Computed values

Compound & Symmetry & Case & Functional & Remark & Result \\
\hline
HfO2 & Pca21 & C on O's site next to Sr on Hf's site, in its lowest form at each charge & HSE06 hybrid DFT & not checked against measurements & relaxation volume in charge state -1 with the Fermi level at the valence band maximum 16.8 Å³; Ω_rel for q = -1 with EF at the conduction-band minimum 15.4 Å³ \\
amorphous In-Ga-Zn oxide (In:Ga:Zn = 1:2:1) & - & Zn atom (with a share of the trapped electrons; neighbours O at 1.97, 2.03 and 2.28 Å; nearest metal Ga at 2.36 Å; 2.78 Å from the defect) at interstitial H (charge -1; as a hydroxyl; nearest metals Zn at 2.2 Å, Ga at 2.2 Å, In at 2.7 Å, Zn at 2.8 Å and Ga at 3.1 Å) & LAK ΔSCF on r²SCAN geometries & not checked against measurements; a learned potential made the glass; metals trap two of the electrons, and in HSE06 such forms are almost never as stable as charge +1; without the cell's charged background, about 0.2 eV higher per unit of positive charge & Zn 2p BE shift vs. mean Zn BE of the defect-free film -0.06 eV \\
wurtzite AlN & - & oxygen on the nitrogen site complexed with oxygen on the nitrogen site (O(N)–O(N)), charge +1, spin 1/2, about Cs symmetry, nucleus: O with 4 Al at 1.87 to 2.00 Å, part of the defect, 2.0 Å from the atom with the most spin, mean of 2 alike & HSE06 hybrid DFT & this charge is never the stable one & ¹⁷O hyperfine coupling (Axx + Ayy + Azz)/3 -180 MHz; anisotropic ¹⁷O hyperfine coupling constant b (A∥ = a + 2b) -9.43 MHz; ¹⁷O quadrupole coupling constant -0.64 MHz; nuclear quadrupole coupling asymmetry η 0.56; integrated spin magnetization in the atom's Voronoi volume 0.095 electrons; local s-channel spin population (PAW-sphere projection) 0.018 electrons \\
amorphous GaZnO_x (Ga/Zn = 1/2) & - & O atom (bonded to 1 Ga and 3 Zn; 3.69 Å from the defect) at an O vacancy holding one H (charge +1; as H on metal; the missing O was bonded to 1 Ga and 2 Zn; nearest metals Ga at 1.7 Å, Zn at 1.9 Å, Zn at 3.3 Å, Zn at 3.3 Å and Ga at 3.3 Å) & HSE06 on r²SCAN geometries & such values missed their lab check; a learned potential made the glass & ¹⁷O quadrupolar coupling constant C_Q 2.35 MHz \\
clean (111) surface of iridium & - & gain peak (mostly the antisymmetric N-C stretch of CH3 bonded to N) in the infrared difference spectrum (after less before, reacting groups only, field normal to the surface, 20 cm-1 line width) of the step Ti(NMe2)4 → Ti(NMe2)3* + NMe2*, 1.0 nm² surface cell & r²SCAN+rVV10 & not checked against measurements; the product may have lower forms & gain in integrated IR intensity per cell, taken as that of one line of matching height 1.9 km/mol \\
B1 PbSe & - & interstitial titanium (Ti(i)) & r²SCAN+rVV10 with HSE06 band edges & a lower state may be missing; a charge may not be stable; this method missed its lab check on levels & ZPL for capture of a valence-band hole (initial charge state +3) 0.54 eV; reorganization energy for hole capture by the q = +3 defect 0.24 eV; average phonon energy for hole capture in charge state +3 18 meV; lower limit of the Huang-Rhys parameter for hole capture at q = +3 13.3; classical nonradiative hole-trapping barrier (defect charge +3 before capture) 0.09 eV; free-to-bound emission linewidth at 300 K (hole capture in charge state +3) 0.27 eV \\
a-SrTiO3 & - & reaction Sr-O + NH3 → Sr-NH2 + H-O of one molecule with one Sr-O bond, for one 2.61 Å Sr–O bond giving a low product, where the attacked Sr has 8 O nearest neighbours and the leaving O has 1 Ti and 3 Sr at 87°, 104° and 159° to the bond & PBE0-D3(BJ) on r²SCAN+rVV10 geometries & a learned potential made the glass & theoretical band gap at Γ of the host cell before the molecule is added 5.65 eV; theoretical band gap Eg of the simulation cell (Γ point, pre-reactive complex) 5.49 eV \\
gaseous ZnEt2(NHMe2) & - & name: (dimethylamine)diethylzinc & G0W0@ωB97X-D3(BJ)//ωB97X-D3(BJ) & not checked against measurements & negative of the energy of occupied level 2 relative to vacuum, counted from the highest, degenerate levels grouped 8.9 eV; negative of the energy of occupied level 3 relative to vacuum, counted from the highest, degenerate levels grouped 11.2 eV; negative of the energy of occupied level 4 relative to vacuum, counted from the highest, degenerate levels grouped 11.5 eV; negative of the energy of occupied level 5 relative to vacuum, counted from the highest, degenerate levels grouped 11.8 eV; negative of the energy of occupied level 6 relative to vacuum, counted from the highest, degenerate levels grouped 11.9 eV; negative of the energy of occupied level 7 relative to vacuum, counted from the highest, degenerate levels grouped 12.2 eV \\
α-cristobalite SiO2(101) surface with a single-silanol density of 4.9 nm⁻² & - & reaction O-ZnCl* + H → O-Zn* + HCl (ligand's removal by a hydrogen atom; following O-H* + ZnCl2 → O-ZnCl* + HCl; the grafted Zn is bonded to one O and one OH of the surface), 1.63 nm² supercell & HSE06-D3(BJ)//r²SCAN+rVV10 & not checked against measurements & pre-reaction adsorption energy, negative when bound -0.01 eV; reaction energy with both reactants and products at infinite separation 0.35 eV; E(adsorbed products) − E(separated reactants), before desorption -0.22 eV; energy of desorption of the gaseous product 0.56 eV \\
2H-stacked MoS2 (P63/mmc) in which iodine substitutes for 1% of the sulfur atoms (impurity density 3.7×10²⁰ cm⁻³) & - & layered bulk, periodic dopants (q = 0), undoped r2SCAN+rVV10 cell, w/o SOC & r²SCAN on r²SCAN+rVV10 geometries & not checked against measurements & theoretical band gap of the pristine host 1.030 eV \\
wurtzite GaN with Lu on 33.3% of the cation sites & - & (0001) film at -3% biaxial strain, one quasi-random Ga32Lu16N48 cell, uniform polarization reversal through the layered hexagonal structure & GGA-PBEsol & not checked against measurements & polarisation switching barrier 457.6 meV per formula unit; total energy change on polarization reversal with the dopant configuration frozen 2.5 meV per formula unit; ½ΔP on switching, c-axis component 126.3 μC/cm² \\
amorphous In-Zn oxide (In:Zn = 1:1) & - & O atom (neighbours In at 2.03 Å (which has 4 O), In at 2.23 Å (5 O), In at 2.30 Å (6 O), In at 2.32 Å (6 O)), defect-free, quenched sample 6, 1 eV broadening, energy scale calibrated to ZnO's measured peak & LAK with a full core hole on r²SCAN geometries & such values missed their lab check; a learned potential made the glass & onset energy of the oxygen K-edge NEXAFS spectrum at the 0.25 Mb level 530.31 eV; O K-edge XAS centroid (528–548 eV) 538.29 eV; photon energy of the 1st of 4 absorption maxima at the oxygen K edge 534.4 eV; photon energy of O K-edge absorption peak 2 of 4 537.3 eV; E_peak (O K-edge absorption, peak 3 of 4) 540.4 eV; E_peak (O K-edge XAS, peak 4 of 4) 544.3 eV \\
ZnS & F-43m, No. 216 & S-site Se at the (111) ISF, in the q = 0 charge state & r2SCAN meta-GGA & not checked against measurements & segregation energy at the site closest to the fault plane (negative = bound) -0.001 eV; Δγ per 1% of sites (dilute random solution estimate) 0.1 mJ/m² \\
InAl3P4 & P-43m, No. 215 & boron on the phosphorus site (B(P)), ordered alloy, under the most favorable growth conditions for the defect, Δμ_B = -0.25 eV and Δμ_P = -0.76 eV relative to the elemental phases & r²SCAN with HSE06 band edges & not converged with the cell's size; the defect may not keep this charge in a larger cell; not checked against measurements & formation energy at the VBM for charge state +2 3.94 eV \\
β-Ga2O3 & C2/m & P on O's site, on the O site with 3 Ga neighbours at a mean 1.91 Å, net spin 0 μB at charge +3 and 1 μB at charge +2, in a metastable form at charge +3 & DD-r²SCAN & it has rearranged away from the named sites; a lower electronic state was found; one charge is never the lowest (negative U); one vibration describes it poorly; from an extrapolated curve; such values missed their lab check & Huang-Rhys parameter for charge state +2, from the relaxed geometry of charge state +3 57 \\
wet-etch step in which H3PO4 in water breaks the Sc-N bond of the ScN cluster model ScF2(H2O)-NHSc(OH)2(H2O) & - & extra explicit waters: 3, etchant: 1 M, path: new group binds to the metal first & ωB97M-V/C-PCM//B3LYP-D4 & this method missed its lab check; includes the metal's uptake of water; the metal may hold too few waters; forms with a further bridge, which can be much lower, were left out & G(reactant complex) − G(separated reactants) at 25 °C -131.5 kJ mol⁻¹; G_rel of the 1st TS (forming Sc–O bond, 25 °C, zero at separated reactants) -126.1 kJ mol⁻¹; free energy at 25 °C of the intermediate with the bond unbroken and a new non-aqua ligand on the metal centre, relative to the isolated reactants -175.2 kJ mol⁻¹; ΔG(TS2, Sc–N cleavage + H transfer) vs. separated reactants at 25 °C -108.8 kJ mol⁻¹; G(product complex) − G(separated reactants) at 25 °C -213.6 kJ mol⁻¹ \\